Within r²SCAN, LaCoGeSi2 (I4mm, #107) is found to have a distance between the nearest cobalt and silicon atoms of 2.28 Å, a distance between the nearest cobalt and germanium atoms of 2.35 Å and a distance between the nearest lanthanum and germanium atoms of 3.06 Å.

Within r²SCAN, CaLa3Al2 (Pmc2_1, #26) is found to have a distance between the nearest lanthanum and aluminum atoms of 3.15 Å and a distance between the nearest calcium and aluminum atoms of 3.43 Å.

Ag6GaAl (P4/mmm, #123) was studied in r²SCAN, where its shortest Ag–Ag distance equals 2.85 Å, its distance between the nearest silver and aluminum atoms equals 2.85 Å and its distance between the nearest silver and gallium atoms equals 2.85 Å.

Within r²SCAN, ZrTaGa (P4/nmm, #129) is found to have a shortest Ta–Ta distance of 2.75 Å, a distance between the nearest tantalum and gallium atoms of 2.79 Å and a distance between the nearest zirconium and gallium atoms of 2.82 Å.

Y3IrPd2In3 (P-62m, #189) was studied in r²SCAN, where its distance between the nearest iridium and indium atoms equals 2.77 Å, its distance between the nearest palladium and indium atoms equals 2.85 Å and its distance between the nearest yttrium and iridium atoms equals 3.02 Å.

Within r²SCAN, Zr2CrPd9 (P4/mmm) is found to have a distance between the nearest zirconium and palladium atoms of 2.77 Å, a distance between the nearest chromium and palladium atoms of 2.79 Å and a shortest Pd–Pd distance of 2.79 Å.

YPdAs2 (I4/mmm, #139) was studied in r²SCAN, where its distance between the nearest palladium and arsenic atoms equals 2.55 Å, its shortest As–As distance equals 2.87 Å and its distance between the nearest yttrium and arsenic atoms equals 2.99 Å.

BaMgB2O5 (C2, #5) was studied in r²SCAN, where its distance between the nearest boron and oxygen atoms equals 1.36 Å, its distance between the nearest magnesium and oxygen atoms equals 1.95 Å and its distance between the nearest barium and oxygen atoms equals 2.71 Å.

Ba5Sr2 (R-3m) was studied in r²SCAN, where its distance between the nearest barium and strontium atoms equals 4.22 Å and its shortest Ba–Ba distance equals 4.30 Å.

Within r²SCAN, Rh3Zn (C2/m, #12) is found to have a shortest Rh–Rh distance of 2.66 Å and a distance between the nearest rhodium and zinc atoms of 2.67 Å.

Hf6Pt7Al16 (Fm-3m, #225) was studied in r²SCAN, where its distance between the nearest platinum and aluminum atoms equals 2.51 Å and its distance between the nearest hafnium and aluminum atoms equals 2.88 Å.

Within r²SCAN, Ti12AuSn3 (Pmmm) is found to have a shortest Ti–Ti distance of 2.46 Å, a distance between the nearest titanium and gold atoms of 2.83 Å and a distance between the nearest titanium and tin atoms of 2.91 Å.

Zr3IrAl3Si2 (P-62m, #189) was studied in r²SCAN, where its distance between the nearest iridium and aluminum atoms equals 2.55 Å, its distance between the nearest aluminum and silicon atoms equals 2.58 Å and its distance between the nearest zirconium and silicon atoms equals 2.81 Å.

MnFeBr4 (C2/m, #12) was studied in r²SCAN+U+rVV10, where its distance between the nearest iron and bromine atoms equals 2.64 Å and its distance between the nearest manganese and bromine atoms equals 2.68 Å.

potassium hexachlorotungstate(V) (C2/c, #15) was studied in r²SCAN+U+rVV10, where its distance between the nearest tungsten and chlorine atoms equals 2.32 Å and its distance between the nearest potassium and chlorine atoms equals 3.37 Å.

Within r²SCAN, Ba3Rh8B6 (Fmmm, #69) is found to have a distance between the nearest rhodium and boron atoms of 2.16 Å, a distance between the nearest barium and boron atoms of 3.09 Å and a shortest Ba–Ba distance of 3.18 Å.

Within r²SCAN, LaNi3Ga2 (P6/mmm, #191) is found to have a distance between the nearest nickel and gallium atoms of 2.44 Å and a distance between the nearest lanthanum and gallium atoms of 3.08 Å.

Hf5VFe4 (P4/mmm, #123) was studied in r²SCAN, where its distance between the nearest hafnium and iron atoms equals 2.71 Å and its distance between the nearest hafnium and vanadium atoms equals 2.86 Å.

Within r²SCAN, CuNi3Se8 (C2/m, #12) is found to have a distance between the nearest nickel and selenium atoms of 2.38 Å and a distance between the nearest copper and selenium atoms of 2.39 Å.

C9H15CoNO7P2 (Cc, #9) was studied in r²SCAN+rVV10, where its distance between the nearest hydrogen and oxygen atoms equals 0.97 Å, its distance between the nearest hydrogen and carbon atoms equals 1.08 Å, its shortest C–C distance equals 1.39 Å, its distance between the nearest nitrogen and carbon atoms equals 1.47 Å, its distance between the nearest phosphorus and oxygen atoms equals 1.50 Å and its distance between the nearest cobalt and oxygen atoms equals 2.03 Å.

RhPdAuSn (F-43m) was studied in r²SCAN, where its distance between the nearest palladium and gold atoms equals 2.77 Å and its distance between the nearest rhodium and tin atoms equals 2.77 Å.

KLiPuCl5 (C2/c, #15) was studied in r²SCAN+rVV10, where its distance between the nearest lithium and chlorine atoms equals 2.34 Å, its distance between the nearest plutonium and chlorine atoms equals 2.71 Å and its distance between the nearest potassium and chlorine atoms equals 3.07 Å.

SrAg2ZnSn (Imm2, #44) was studied in r²SCAN, where its distance between the nearest silver and zinc atoms equals 2.56 Å, its distance between the nearest zinc and tin atoms equals 2.70 Å and its distance between the nearest strontium and silver atoms equals 3.45 Å.

Within r²SCAN, YRhSb (P-62m, #189) is found to have a distance between the nearest rhodium and antimony atoms of 2.76 Å and a distance between the nearest yttrium and rhodium atoms of 2.96 Å.